Calculated properties

Formula; Space group; Method; Result; lab value
Nb3O8; Cmmm, No. 65; GGA-PBE; "calculated density 4.951 g/cm^3; avg. NN distance rNN 1.961 Å; cell parameter a 6.645 Å; lattice constant b 10.55 Å; unit-cell edge length c 3.892 Å; avg. distance from Nb to its 6 NNs 2.018 Å"; -
S2SeSn3; Fmmm, No. 69; GGA-PBEsol; "calculated density 5.628 g/cm^3; avg. NN distance rNN 2.857 Å; avg. distance from Sn to its 6 NNs 2.907 Å"; -
Cl6Cs2PbSn; P4/mmm, No. 123; GGA-PBEsol; "calculated density 3.876 g/cm^3; avg. NN distance rNN 2.997 Å; avg. distance from Pb to its 6 NNs 2.803 Å; avg. distance from Sn to its 6 NNs 2.761 Å"; -
W3Zr2Si4; C2/m; r²SCAN; "calculated density 9.856 g/cm^3; avg. NN distance rNN 2.615 Å; cell parameter a 12.87 Å; lattice constant b 4.669 Å; unit-cell edge length c 4.956 Å; ∠(a, c) of the conventional cell 106.7 deg"; -
Ag2Cr3S5SeTe; P3, No. 143; GGA-PBEsol; "calculated density 6.016 g/cm^3; avg. NN distance rNN 2.349 Å; cell parameter a 5.431 Å; unit-cell edge length c 7.981 Å; avg. distance from S to its 3 NNs 2.275 Å; avg. distance from Se to its 3 NNs 2.418 Å"; -
Tl4Ga4SeSTe6; Amm2; GGA-PBE; "calculated density 6.596 g/cm^3; avg. NN distance rNN 2.757 Å; cell parameter a 6.804 Å; lattice constant b 11.95 Å; unit-cell edge length c 12.22 Å; avg. distance from Se to its 2 NNs 2.476 Å"; -
HfNb2O8W; Pmmm, No. 47; GGA-PBEsol; "calculated density 7.965 g/cm^3; avg. NN distance rNN 2.013 Å; cell parameter a 2.939 Å; lattice constant b 6.876 Å; unit-cell edge length c 6.976 Å; avg. distance from Nb to its 6 NNs 2.063 Å"; -
ordered Ta0.5Nb0.5S4; P422, No. 89; r²SCAN; "calculated density 4.671 g/cm^3; avg. NN distance rNN 2.246 Å; cell parameter a 5.533 Å; unit-cell edge length c 6.160 Å; avg. distance from Ta to its 8 NNs 2.561 Å; avg. distance from Nb to its 8 NNs 2.569 Å"; -
NaTaO3; R3c; LDA; "calculated density 7.244 g/cm^3; cell parameter a 5.439 Å; unit-cell edge length c 13.53 Å; avg. distance from Ta to its 6 NNs 1.973 Å"; NaTaO3 (perovskite type, Pnma): density 7.119 g/cm³ (X-ray cell volume)
Al3N8Sb2Y3; Pm, No. 6; GGA-PBE; "calculated density 5.018 g/cm^3; avg. NN distance rNN 2.023 Å; cell parameter a 6.124 Å; lattice constant b 3.419 Å; unit-cell edge length c 11.12 Å; ∠(a, c) of the conventional cell 90.48 deg"; -
FH3MgZn; Cm, No. 8; GGA-PBE; "calculated density 3.034 g/cm^3; avg. NN distance rNN 1.838 Å; cell parameter a 6.686 Å; lattice constant b 6.208 Å; unit-cell edge length c 5.902 Å; ∠(a, c) of the conventional cell 93.38 deg"; -
BiLi4O12TaV2; R3, No. 146; GGA-PBEsol; "calculated density 5.835 g/cm^3; avg. NN distance rNN 1.867 Å; cell parameter a 5.085 Å; unit-cell edge length c 27.13 Å; avg. distance from V to its 6 NNs 1.900 Å"; -
ordered Si2.5Ge0.5N4; I-4, No. 82; GGA-PBEsol; "calculated density 3.904 g/cm^3; avg. NN distance rNN 1.750 Å; cell parameter a 6.500 Å; unit-cell edge length c 6.548 Å; avg. distance from Ge to its 4 NNs 1.833 Å; avg. distance from Si to its 4 NNs 1.750 Å"; -
CdMgO6Zn4; R3, No. 146; GGA-PBEsol; "calculated density 5.498 g/cm^3; avg. NN distance rNN 1.984 Å; cell parameter a 5.715 Å; unit-cell edge length c 15.83 Å; avg. distance from Mg to its 4 NNs 1.965 Å; avg. distance from Cd to its 4 NNs 2.165 Å"; -
Ba2CoNiO5; P4/mmm, No. 123; GGA-PBE; "calculated density 6.381 g/cm^3; avg. NN distance rNN 2.092 Å; cell parameter a 5.632 Å; unit-cell edge length c 3.875 Å; avg. distance from Ba to its 10 NNs 2.788 Å"; -
Al2As5Ga2In; Cm, No. 8; GGA-PBE; "calculated density 4.572 g/cm^3; avg. NN distance rNN 2.502 Å; cell parameter a 13.68 Å; lattice constant b 4.124 Å; unit-cell edge length c 10.11 Å; ∠(a, c) of the conventional cell 119.5 deg"; -
HfS4Se4Sn2Zr; C2/m, No. 12; PBE+D3(BJ); "calculated density 5.576 g/cm^3; avg. NN distance rNN 2.609 Å; cell parameter a 11.82 Å; lattice constant b 7.420 Å; unit-cell edge length c 8.621 Å; ∠(a, c) of the conventional cell 131.5 deg"; -
HfZrCl8; P2; PBE+D3(BJ); "calculated density 3.351 g/cm^3; avg. NN distance rNN 2.386 Å; cell parameter a 6.193 Å; lattice constant b 7.395 Å; unit-cell edge length c 6.316 Å; ∠(a, c) of the conventional cell 108.6 deg"; -
Ga6In6S6Se5Te; P31m, No. 157; PBE+D3(BJ); "calculated density 4.898 g/cm^3; avg. NN distance rNN 2.520 Å; cell parameter a 6.629 Å; unit-cell edge length c 16.23 Å; avg. distance from Se to its 3 NNs 2.613 Å; avg. distance from Te to its 3 NNs 2.780 Å"; -
AlHf2Ni2; P4/mbm, No. 127; GGA-PBE; "calculated density 10.35 g/cm^3; avg. NN distance rNN 2.594 Å; cell parameter a 6.984 Å; unit-cell edge length c 3.299 Å; avg. distance from Al to its 14 NNs 3.012 Å"; -
Ag3Tl; Fm-3m, No. 225; GGA-PBEsol; "calculated density 11.80 g/cm^3; avg. NN distance rNN 2.890 Å; cell parameter a 6.673 Å; avg. distance from Tl to its 8 NNs 2.890 Å; avg. distance from Ag to its 8 NNs 2.890 Å"; -
Ni6PGaSn; P-6; GGA-PBE; "calculated density 8.339 g/cm^3; avg. NN distance rNN 2.334 Å; cell parameter a 6.380 Å; unit-cell edge length c 3.229 Å; avg. distance from Sn to its 9 NNs 2.604 Å; avg. distance from Ga to its 9 NNs 2.489 Å"; -
ordered In0.75Al0.25As; Pm, No. 6; GGA-PBEsol; "calculated density 5.202 g/cm^3; avg. NN distance rNN 2.555 Å; cell parameter a 7.306 Å; lattice constant b 4.224 Å; unit-cell edge length c 13.88 Å; ∠(a, c) of the conventional cell 90.02 deg"; -
In3P2Sb; C2221; GGA-PBE; "calculated density 4.957 g/cm^3; avg. NN distance rNN 2.636 Å; cell parameter a 6.198 Å; lattice constant b 18.45 Å; unit-cell edge length c 6.188 Å; avg. distance from Sb to its 4 NNs 2.821 Å"; -